* Ca2AlGeP [#11]: GGA-PBEsol formation energy -0.78 eV/atom
* Cs2ThBr5I [#107]: PET-MAD-S 1.6 (machine-learned potential) formation energy -2.16 eV/atom
* CrB4 [Pnnm]: HSE formation energy -0.14 eV/atom
* CuNiGe3O8 [#8]: HSE formation energy -1.47 eV/atom
* FrCs3CuBr3 [#38]: GGA-PBEsol formation energy -1.24 eV/atom
* CaPtZnAl2 [#107]: SevenNet-l3i5 (machine-learned potential) formation energy -0.71 eV/atom
* Cu2AgC3N3S3 [#8]: LDA (remark: doubtful: it includes the strain energy of another functional's geometry) formation energy 0.20 eV/atom
* Cs3RbN6I2 [#75]: GGA-PBEsol formation energy -0.71 eV/atom
* Ga5AlN2Sb4 [#156]: HSE (remark: doubtful: it includes the strain energy of another functional's geometry) formation energy 0.13 eV/atom
* KTl2TaSe4 [I-42m]: N12 formation energy -0.69 eV/atom
* BaPtZn2Ga [#107]: r2SCAN+SOC formation energy -0.52 eV/atom
* BaZnH2O2At2 [#8]: HSE formation energy -1.52 eV/atom
* HfZrZnAg [#99]: r²SCAN formation energy -0.12 eV/atom
* Cs4Mg2SnSi [#38]: LDA (remark: doubtful: it includes the strain energy of another functional's geometry) formation energy -0.09 eV/atom
* Al4N2AsSb [Pmm2]: r²SCAN formation energy -0.54 eV/atom
* CoAuSn4 [#123]: r²SCAN formation energy 0.01 eV/atom